DFT results

compound & system & functional & remark & initial-state ΔBE(O 1s) vs. the O mean in the defect-free film [eV] & initial-state O 1s core-level shift (CLS) from the same atom's binding energy in the pristine structure [eV] \\
\hline
a-InGaZnO₄ (cooling rate 270 K/ps) & O atom (bonded to 1 In, 1 Ga and 2 Zn; 2.39 Å from the defect) at interstitial H (charge -1; as H on metal; nearest metals Ga at 1.6 Å, Ga at 2.2 Å, In at 2.2 Å, Ga at 2.8 Å and Zn at 3.0 Å) & DFT-r2SCAN & not checked against measurements; a learned potential made the glass; usually not the lowest form at this charge; without the cell's charged background, about 0.2 eV higher per unit of positive charge; with the core hole its sign may differ & 0.24 & -0.10 \\